We ran r²SCAN on an O atom (bonded to 1 In, 1 Ga and 1 Zn; 2.89 Å from the defect) at interstitial H (charge -1; as H on metal; nearest metals Ga at 1.7 Å, Zn at 1.8 Å, Ga at 3.1 Å, In at 3.4 Å and In at 3.5 Å) in reduced-density amorphous InGaZnO$_{4}$ (ρ = 4.75 g cm⁻³) (remark: such values missed their lab check; a learned potential made the glass; usually not the lowest form at this charge) and found that its quadrupole coupling C_Q of ¹⁷O is 4.90 MHz and its field-gradient asymmetry η is 0.26.
We ran r²SCAN on an O atom (bonded to 1 In and 2 Ga; 2.64 Å from the defect) at interstitial H (charge +1; as a hydroxyl; nearest metals In at 2.4 Å, Ga at 2.6 Å, In at 2.7 Å, In at 2.9 Å and Ga at 3.2 Å) in amorphous In-Ga oxide (In:Ga = 3:1) (remark: such values missed their lab check; a learned potential made the glass) and found that its quadrupole coupling C_Q of ¹⁷O is 6.24 MHz and its field-gradient asymmetry η is 0.38.